Calculated properties

Crystal  System  Method  Result
intermediate in the aqueous oxidation of the Ge-H bond of GeH(SiH3)F-H (a cluster model of SiGe) by HO2⁻  3 further explicit waters, etchant at 1 mol/L, multistep oxidation; at this point: adduct  ωB97M-V/SMD//B3LYP-D4  Ge-H Wiberg bond order (bond to the leaving group) 0.92; intrinsic atomic orbital charge on the central Ge 0.67 e; intrinsic atomic orbital charge on the leaving H -0.11 e; Ge-O Wiberg bond order (new bond) 0.45
first transition state in the aqueous cleavage of the Ge-H bond of Ge(SiH3)F2-H (a cluster model of SiGe) by HF  3 further explicit waters, etchant at 1 mol/L, associative path; at this point: Ge-F forms and H transfer  ωB97M-V/SMD//B3LYP-D4  Ge-H Wiberg bond order (bond to the leaving group) 0.92; intrinsic atomic orbital charge on the central Ge 1.11 e; intrinsic atomic orbital charge on the leaving H -0.08 e; Ge-F Wiberg bond order (forming bond) 0.17